Calculated properties

transition-state theory on optB88-vdW//r2SCAN+rVV10 (no better than guessing on published processes) gives the initial uptake of HfCl4 after the inhibitor diethyl disulfide (100 Pa; a full layer wherever it stays) on bare W(110) versus amorphous Si3N4 with 4.3 NH2 and 4.3 NH per nm² (precursor at 10 Pa) (remark: r2SCAN+rVV10 missed its lab check on sticking probabilities; first steps on ideal surfaces, not a film's selectivity; one patch of a glass that a learned potential made; the limits are for a further step that takes 1 s or no time; the slab has a lower form; this approach missed its lab check on selectivity; uptake on Si3N4 may be too high; uptake on W(110) is rough) a lower bound on the base-10 logarithm of the uptake rate on W(110) relative to Si3N4 at 150 °C of -13.7, a lower bound on the base-10 logarithm of the uptake rate on W(110) relative to Si3N4 at 250 °C of -14.5, a lower bound on the base-10 logarithm of the uptake rate on W(110) relative to Si3N4 at 350 °C of -15.1, an upper estimate of log10 of the uptake rate on W(110) relative to Si3N4 at 150 °C of -3.5, an upper estimate of log10 of the uptake rate on W(110) relative to Si3N4 at 250 °C of -3.7 and an upper estimate of log10 of the uptake rate on W(110) relative to Si3N4 at 350 °C of -3.8.